Crystal; Space group; Case; measured; Theory; Remark; Result
AlInS2; C2/m, No. 12; (110)-oriented surface, 15.2 Å slab; -; DFT-HSE06; -; valence band maximum below the vacuum level 5.12 eV
h-W2N3; -; Br_N (3-fold site), 1 out of 24; -; optB88-vdW; -; D(E) averaged from about 0.4 eV below to about 0.4 eV above E_F 0.355 states/eV per atom
Ga5InP5As; Cm, No. 8; V_P× (site 1 of 5), relative to the pure elements, supercell of 36 atoms; -; DFT-r2SCAN; -; ΔE_f 1.98 eV
RhMnCaP2; I-4m2, No. 119; (100)-oriented surface, 7.9 Å slab; -; DFT-r2SCAN; -; "D(E) averaged from about 0.2 eV below to about 0.2 eV above E_F 0.473 states/eV per atom; spin polarization near the Fermi level -10.21 %; largest local magnetic moment (spin contribution) 3.270 μ_B"
Ga2PSb; I-42d, No. 122; As_P, 1 out of 10; -; DFT (LDA); doubtful: it includes the strain energy of another functional's geometry; substitution energy E_sub 0.15 eV
RuAsSe; P2_1/c, No. 14; (001)-oriented surface, 14.1 Å slab; -; DFT-r2SCAN; -; surface formation energy 1.03 J/m²
CoMo4Ta5; -; film with its surfaces parallel to the (110) planes, t ≈ 9 Å, outermost Co atoms replaced with Ni; -; DFT-r2SCAN; -; D(E) averaged from about 0.2 eV below to about 0.2 eV above E_F 0.723 states/eV per atom
Sn2HfSe6; -; Ta_Hf in a sheet, 1 out of 4; -; DFT-PBEsol; doubtful; vacuum work function 5.58 eV
ZrMoN2; Pnma; -; -; DFT-PBEsol; -; volume 10.8 A^3/atom
Ga2Ni4La2Ca; C2/m, No. 12; -; -; DFT-r2SCAN; -; D(E) averaged from about 0.4 eV below to about 0.4 eV above E_F 0.624 states/eV per atom
ScNiSi3; Cmmm; -; -; DFT-PBEsol; -; D(E) averaged from about 0.2 eV below to about 0.2 eV above E_F 0.265 states/eV per atom
CoPt3Fe4; P-1, No. 2; -; -; DFT-r2SCAN; -; net magnetization 1.93 μB/atom
NbTi3C2N2; Pm, No. 6; V_Ti× (site 2 of 4), relative to the pure elements, supercell of 32 atoms; -; PET-OMat-S (machine-learned potential); -; ΔE_f 4.31 eV
VFeGa; I4mm; -; -; DFT-PBEsol; -; bulk modulus B_0 202 GPa
Y5SbSe4; C2/m; Br substituting for Se (site 2 of 2), 1 in 20; -; DFT-PBEsol; -; D(E) averaged from about 0.4 eV below to about 0.4 eV above E_F 0.482 states/eV per atom
Zn4RhY; F-43m, No. 216; Sc_Y, 1 out of 4; -; mBEEF; doubtful: it includes the strain energy of another functional's geometry; substitution energy E_sub 0.04 eV
ZnTa2O6; P42/mnm; C substituting for O (site 1 of 2), 1 in 24; undoped ZnTa2O6 (Pbcn): band gap 4.36 eV; HISS; -; "calculated largest E_g near the Fermi energy 2.794 eV; calculated HOMO-LUMO energy gap ΔE_HL 2.794 eV; total magnetization of the cell 2 μ_B; largest local magnetic moment (spin contribution) 1.064 μ_B"
Pb2Tl2Se3; C2/m, No. 12; (110)-oriented surface, 4.1 Å slab; -; DFT-HSE06; -; surface formation energy 0.20 J/m²
HgZnS2; Pm; neutral S-on-Hg antisite (site 1 of 3), 24-atom cell, from the pure elements; -; DFT-PBEsol; -; ΔE_f 1.45 eV
GdBaO3; R-3c, No. 167; -; -; MACE-MPA-0 (machine-learned potential); -; volume 17.1 A^3/atom
Hf5TiRh8In2; P2/m; -; -; DFT-PBEsol; -; volume 16.5 A^3/atom
Sc4CuAuAg6; I4mm; -; -; HSEsol; doubtful: it includes the strain energy of another functional's geometry; Sc2AuAg3–Sc2CuAg3 mixing energy (P4mm endmembers as reference) -1.011 meV per atom
Sn4Ge5Si7; P3m1, No. 156; V_Si× (site 2 of 7), relative to the pure elements, supercell of 48 atoms; -; DFT-PBEsol; doubtful: it includes the strain energy of another functional's geometry; ΔE_f 0.27 eV
InZr4C2Se; P-6m2, No. 187; V_Zr× (site 1 of 2), 32-atom supercell; -; DFT-PBEsol; -; D(E) averaged from about 0.4 eV below to about 0.4 eV above E_F 0.330 states/eV per atom